EuMg₅ (F-43m, No. 216) by MACE-MPA-0 (machine-learned potential) → bulk modulus 31 GPa
Sr2CoGe (R3m), +1% uniaxial strain along [0001] by PET-OMat-S (machine-learned potential) → volume 31.8 Å³ per atom